DFT results

| Formula | Symmetry | System | Theory | Remark | Result |
|---|---|---|---|---|---|
| Rh(C2H4)2(O2C5H7) adsorbed on Al-precovered Rh(211) at 5.6 Al nm⁻² | - | 1.78 nm² cell, acac: acetylacetonate | rev-vdW-DF2 | this method missed its lab check on clean surfaces; it may split as it lands; it binds differently on the clean surface | change in adsorption energy from the clean surface (positive if weaker) 0.05 eV |
| Si(100)-(2×1):H,OH with one of each on every dimer and all OH along the same edge of the row | - | surface O atom (bonded to H and Si, and to Ti of the adsorbate; donating an H bond to O; level with the adsorbate-free surface's top heavy atom) beside intact adsorbed TiBr4, areal coverage of 0.85 per square nanometer | PBEsol ΔSCF on r2SCAN+rVV10 geometries | its lab check passed, but had no case like this; the surface is metastable, as it has a lower form | core-level O 1s binding energy (from the vacuum level of the adsorbate-free surface, calibrated to one measured line) 536.97 eV |
| RuAl (CsCl structure) Σ3 (111)[1-10] STGB containing Ag substituted for Ru | - | areal solute density 6.49 atoms/nm² | r2SCAN + Landauer transport | this method missed its lab check on pure metals' clean boundaries; the solute hardly binds there; the solute's site lies off the boundary plane; may not be converged | specific resistance added to the clean boundary's 0.42 fΩ m²; specific resistance 1.92 fΩ m²; mean electron reflection probability 72.7 %; Landauer conductance per area 0.3785 ×10¹⁵ S/m² |
| short-circuited Pt(111)/Hf0.5Zr0.5O2(111)/Pt(111) capacitor with the film in the ferroelectric Pca2_1 phase | - | 6 cation planes thick, ordered alloy, fcc Pt strained to fit the film, abrupt single-domain model, polarization counted from cubic fluorite, with Y in place of all the outermost cations and 1/2 O removed for each outermost cation at its top interface | LDA on r2SCAN+rVV10 geometries | not checked against measurements; an electrode reconstructed | difference between the polarities in the two interfaces' mean electron barrier (polarized up minus down) -0.34 eV; energy difference between the polarities (polarized up minus down) 0.05 J/m² |
| h-BN | P63/mmc | Al on B's site next to B on N's site, at the measured lattice, charge +1, spin 1/2, about Cs symmetry, nucleus: B with 2 N at 1.40 to 1.46 Å and 1 B at 1.60 Å, 1.6 Å from the atom with the most spin, mean of 2 alike | r2SCAN on HSE06 geometries | - | quadrupole coupling eQVzz/h of ¹¹B 3.96 MHz; net spin on the atom (in its Voronoi cell) 0.024 electrons |
| monoclinic zirconia | - | complex formed by aluminum incorporated on the zirconium sublattice and chlorine incorporated on the oxygen sublattice, charge -1, spin 1/2, on the O site with 3 Zr at a mean 2.09 Å, about C1 symmetry, nucleus: Zr with 7 O at 2.07 to 2.27 Å, 3.19 Å from the atom with the most spin | r2SCAN on HSE06 geometries | - | net spin on the atom (in its Voronoi cell) 0.170 electrons |
| a free-standing (010) film of 6 cation layers cut from polar orthorhombic (Pca21) HfO2 | - | polar axis c, with 1 × (O replaced by 2 Cl) on each face per 26 Å² cell | HSE06 on r2SCAN+rVV10 geometries | not checked against measurements; the bare film is only metastable | energy change from the bare film (per O replaced by 2 Cl, taking up HCl and giving off H2O, negative if favorable) -1.294 eV; change in ionisation energy from the bare film (from the bulk band edge, mean of both faces) 1.09 eV |
| a-InGaZnO (In:Ga:Zn = 3:2:1) | - | O atom (bonded to 1 In, 1 Ga and 1 Zn; 3.20 Å from the defect) at interstitial H (charge +1; as a hydroxyl; nearest metals Ga at 2.3 Å, Zn at 2.5 Å, Ga at 2.7 Å, In at 2.7 Å and Ga at 3.0 Å) | r2SCAN | such values missed their lab check; a learned potential made the glass | quadrupole coupling C_Q of ¹⁷O 4.94 MHz; field-gradient asymmetry η 0.65 |